Relaxed structures from a DFT study of Y on Hf's site next to a vacancy of O in HfO2 (Pca21); on the O site with 3 Hf at a mean 2.10 Å

They can include metastable forms, forms that only their symmetry keeps from distorting, and reference structures, such as a clean host or a free molecule. Many lattices were held, and may come from another functional. Learned potentials proposed many of the starting structures, and made any amorphous part.

A supercell with the defect (47 Hf, 95 O and 1 Y atoms, net moment 1 μB), relaxed in HSE06:
143
Lattice="-5.2461 -10.0602 5.0588 -5.2461 5.0301 -10.1176 5.2461 -5.0301 -10.1176" pbc="T T T"
Hf -0.176 -1.18 -17.689
O -1.415 -4.844 -16.443
O -1.404 0.193 -16.417
O -0.71 -2.173 -15.881
Hf -2.44 -6.204 -15.169
Hf 0.175 -3.859 -15.171
Hf -2.446 -1.174 -15.163
O -3.841 -5.216 -13.914
O -1.211 -4.829 -13.907
O -3.835 -0.184 -13.912
O -1.213 0.19 -13.901
O -1.9 -7.202 -13.373
O -4.542 -2.861 -13.368
O 0.709 -2.855 -13.363
O -1.922 -2.164 -13.352
O -4.49 -7.848 -13.231
Hf 2.454 -3.858 -12.66
Hf -2.802 -8.882 -12.625
Hf -5.421 -6.189 -12.627
Hf -0.173 -6.199 -12.646
Hf -2.794 -3.857 -12.639
Hf -0.177 -1.171 -12.642
Hf -2.798 1.179 -12.631
O -4.033 -10.253 -11.357
O -1.402 -9.872 -11.38
O -4.031 -5.214 -11.377
O 1.2 -5.195 -11.385
O 3.788 -4.886 -11.419
O -1.413 -4.84 -11.382
O -4.033 -0.191 -11.382
O -1.416 0.187 -11.375
O -3.306 -7.908 -10.773
O -5.958 -7.193 -10.83
O -0.703 -7.19 -10.836
O -3.324 -2.86 -10.833
O 1.997 -2.848 -10.841
O -5.95 -2.176 -10.848
O -0.685 -2.17 -10.832
O -3.318 2.151 -10.81
Hf -2.458 -11.228 -10.111
Hf -5.073 -8.879 -10.105
Hf 0.178 -8.873 -10.139
Hf -2.45 -6.201 -10.106
Hf 2.792 -6.211 -10.107
Hf -5.073 -3.854 -10.105
Hf 0.176 -3.86 -10.113
Hf -2.449 -1.174 -10.11
Hf -5.07 1.176 -10.106
O -1.223 -9.837 -8.868
O -3.838 -5.218 -8.852
O 1.384 -5.228 -8.855
O -6.46 -4.846 -8.856
O -1.209 -4.836 -8.856
O -3.835 -0.197 -8.852
O -6.461 0.176 -8.858
O -1.214 0.182 -8.85
O -3.836 -10.25 -8.832
O 3.953 -4.918 -8.793
O -1.899 -12.216 -8.289
O -4.542 -7.893 -8.281
O 0.702 -7.898 -8.314
O -7.165 -7.198 -8.303
O -1.925 -7.188 -8.288
O 3.331 -7.245 -8.307
O -4.534 -2.862 -8.304
O 0.743 -2.838 -8.332
O -7.153 -2.177 -8.329
O -1.908 -2.179 -8.308
O -4.545 2.157 -8.291
Hf -0.15 -11.179 -7.674
Hf -2.806 -8.882 -7.575
Hf 2.447 -8.89 -7.579
Hf -5.425 -6.193 -7.581
Hf -0.174 -6.211 -7.586
Hf -8.053 -3.855 -7.576
Hf -2.794 -3.861 -7.58
Hf 2.458 -3.882 -7.596
Hf -5.421 -1.178 -7.583
Hf -0.181 -1.178 -7.575
Hf -2.799 1.175 -7.583
O -9.211 -5.278 -6.36
O -4.062 -10.23 -6.308
O 1.177 -10.245 -6.331
O -1.42 -9.993 -6.332
O -4.021 -5.227 -6.324
O 1.22 -5.223 -6.326
O -1.398 -4.851 -6.326
O -6.636 -4.816 -6.321
O -4.033 -0.186 -6.325
O -1.41 0.186 -6.325
O -3.318 -7.911 -5.756
O 1.915 -7.895 -5.77
O -5.957 -7.185 -5.777
O -0.718 -7.234 -5.792
O -3.323 -2.867 -5.778
O 1.921 -2.851 -5.8
O -8.571 -2.78 -5.847
O -5.934 -2.16 -5.77
O -0.706 -2.177 -5.785
O -3.323 2.167 -5.765
Hf -7.717 -6.18 -5.056
Hf -2.448 -6.202 -5.056
Hf -5.073 -3.857 -5.053
Hf 0.184 -3.853 -5.054
Hf -2.449 -1.179 -5.052
Y 0.115 -13.877 -5.028
Hf -2.541 -11.18 -5.021
Hf -5.102 -8.86 -5.047
Hf 0.175 -8.893 -5.043
O -3.852 -10.234 -3.777
O -1.241 -9.865 -3.799
O -9.075 -5.239 -3.751
O -3.836 -5.218 -3.801
O -6.462 -4.842 -3.796
O -1.207 -4.848 -3.806
O -3.841 -0.196 -3.799
O -1.218 0.19 -3.804
O -1.842 -12.294 -3.368
O 0.713 -2.854 -3.251
O -1.908 -2.18 -3.262
O -4.544 -7.884 -3.24
O -7.158 -7.208 -3.241
O -1.917 -7.189 -3.243
O -4.536 -2.861 -3.243
Hf -2.801 -8.861 -2.508
Hf -5.429 -6.197 -2.523
Hf -0.167 -6.198 -2.528
Hf -2.793 -3.857 -2.535
Hf -0.166 -1.165 -2.514
O -4.037 -10.243 -1.271
O -1.419 -9.871 -1.264
O -4.026 -5.217 -1.274
O -1.401 -4.839 -1.273
O -3.333 -7.886 -0.711
O -5.952 -7.188 -0.701
O -3.329 -2.861 -0.731
O -0.7 -2.171 -0.711
Hf -2.458 -11.23 0.013
Hf -5.08 -8.888 0.004
Hf -2.432 -6.203 -0.005
O -3.847 -10.233 1.246
O -3.841 -5.223 1.248
O -4.563 -7.894 1.827
